Simulation summary

PET-MAD-S 1.6+D3(BJ) (machine-learned potential) gives Ca2PtSe (space group P4/mmm) a Hill-averaged shear modulus G_H of 27.71 GPa, a polycrystalline Young's modulus (Hill) of 70.29 GPa, a stiffness matrix element C11 of 90.60 GPa, a stiffness matrix element C12 of 51.88 GPa, a stiffness matrix element C13 of 14.61 GPa and a stiffness matrix element C33 of 112.1 GPa.
hybrid DFT (HSE06) gives AlZnIr2 (space group P4/mmm) a stiffness matrix element C33 of 369.7 GPa, a stiffness matrix element C44 of 140.9 GPa, a ν_VRH of 0.273, a polycrystalline longitudinal sound velocity of 5.282 km s⁻¹, a v_t (polycrystal) of 2.951 km s⁻¹ and an elastic Debye temperature θ_D of 411.7 K.
rVV10 gives GaInSeTe (space group P3m1) (-1.5% biaxial strain in the (0001) plane, other dimensions held) (remark: without LO-TO splitting) a highest Γ-point phonon frequency of 243 cm⁻¹.
DFT-LDA gives InPd2Pt (space group P4/mmm) a volume of 15.3 A^3/atom.